Computed values

MACE-MPA-0 (machine-learned potential) predicts that Nb3Mo4Cu in I4/mmm (remark: without LO-TO splitting) has a highest zone-center phonon frequency of 237 cm⁻¹.
DFT (r2SCAN) predicts that Cd2Zn in C2/m (lattice parameters set to Au2Zn values) (remark: without LO-TO splitting) has a highest zone-center phonon frequency of 186 cm⁻¹.